DFT results

When the reaction Zr(CH3)* + F* + CH4(g) → Zr(CH3)2* + HF(g) at a top Zr atom (originally bonded to 6 F; already out on the surface, 6.4 Å from its lattice site) on fluorinated (1̄11) facet of m-ZrO₂ carrying 18.0 F per square nanometre (reconstructed surface, 1.33 nm² cell) is calculated with r2SCAN+rVV10 (remark: not checked against measurements; includes a rearrangement of the surface; the surface has many rebuilt forms, and lower ones may exist; the surface is metastable, as it has a lower form), the ΔE_rxn for the ligand-uptake step is 2.78 eV.